{"formula": "Cr2 O6 Sc1 V1", "sg": "R3", "xc": "MACE-MPA-0 (machine-learned potential)", "remark": "not the ground state", "shear modulus (VRH average) [GPa]": 83.71, "Hill-averaged Young's modulus [GPa]": 219.2, "elastic stiffness constant C11 [GPa]": 308.5, "elastic stiffness constant C12 [GPa]": 155.4, "elastic stiffness constant C13 [GPa]": 135.2, "elastic stiffness constant C33 [GPa]": 267.2}
{"formula": "Mo1 P2 V1", "sg": "P3m1", "xc": "PET-MAD-S 1.6 (machine-learned potential)", "shear modulus (VRH average) [GPa]": 145.3, "Hill-averaged Young's modulus [GPa]": 346.9, "maximum zone-centre phonon frequency ω_max of the modelled cell [cm-1]": 446.4, "energy per atom referenced to the P63/mmc atomic arrangement [meV atom⁻¹]": 38.13, "Poisson's ratio (Voigt–Reuss–Hill average)": 0.194, "polycrystalline longitudinal sound velocity [km/s]": 7.812}
{"formula": "Rh2HgGa", "sg": "P42/mmc", "xc": "SevenNet-0 (machine-learned potential)", "shear modulus (VRH average) [GPa]": 22.21, "Hill-averaged Young's modulus [GPa]": 63.58, "elastic stiffness constant C11 [GPa]": 167.5, "elastic stiffness constant C12 [GPa]": 157.5, "elastic stiffness constant C13 [GPa]": 142.5, "elastic stiffness constant C33 [GPa]": 172.3}
{"formula": "Al1 As1 Ga6 P6", "sg": "R3m", "xc": "SevenNet-0+D3(BJ) (machine-learned potential)", "shear modulus (VRH average) [GPa]": 28.02, "Hill-averaged Young's modulus [GPa]": 75.04, "elastic stiffness constant C11 [GPa]": 116.2, "elastic stiffness constant C12 [GPa]": 58.44, "elastic stiffness constant C13 [GPa]": 55.02, "elastic stiffness constant C33 [GPa]": 131.3}
{"formula": "Ga4 La1 Rh1 Si2", "sg": "P4/mmm", "xc": "PET-MAD-S 1.6 (machine-learned potential)", "shear modulus (VRH average) [GPa]": 45.97, "Hill-averaged Young's modulus [GPa]": 118.8, "elastic stiffness constant C11 [GPa]": 154.4, "elastic stiffness constant C12 [GPa]": 62.00, "elastic stiffness constant C13 [GPa]": 69.25, "elastic stiffness constant C33 [GPa]": 146.9}
{"formula": "Fe5PtPdNi3", "sg": "Amm2", "xc": "EAM (force field)", "shear modulus (VRH average) [GPa]": 44.29, "Hill-averaged Young's modulus [GPa]": 120.9, "Poisson's ratio (Voigt–Reuss–Hill average)": 0.365, "polycrystalline longitudinal sound velocity [km/s]": 4.445, "S-wave velocity of the polycrystalline material [km/s]": 2.051, "Debye temperature from elastic constants [K]": 301.0}
{"formula": "Ir2Co5", "sg": "R-3m", "xc": "PET-OMat-S (machine-learned potential)", "shear modulus (VRH average) [GPa]": 118.1, "Hill-averaged Young's modulus [GPa]": 299.6, "elastic stiffness constant C11 [GPa]": 426.7, "elastic stiffness constant C12 [GPa]": 138.7, "elastic stiffness constant C13 [GPa]": 106.0, "elastic stiffness constant C33 [GPa]": 387.9}
{"formula": "F6 Pb1 Sr1", "sg": "R-3", "xc": "PET-MAD-S 1.6+D3(BJ) (machine-learned potential)", "shear modulus (VRH average) [GPa]": 22.04, "Hill-averaged Young's modulus [GPa]": 57.87, "elastic stiffness constant C11 [GPa]": 89.84, "elastic stiffness constant C12 [GPa]": 34.83, "elastic stiffness constant C13 [GPa]": 20.63, "elastic stiffness constant C33 [GPa]": 134.5}